First-principles data

r2SCAN run on InGaZnO4 (amorphous), Ga atom (bonded to 4 O; 3.55 Å from the defect) at an O vacancy holding two H (charge 0; as two H on metals; the missing O was bonded to 1 In and 2 Ga; nearest metals Ga at 2.0 Å, Ga at 2.0 Å, In at 2.4 Å, Zn at 2.9 Å and Zn at 3.0 Å) (remark: such values missed their lab check; a learned potential made the glass) finished: quadrupole coupling C_Q of ⁷¹Ga = -5.6 MHz, field-gradient asymmetry η = 0.69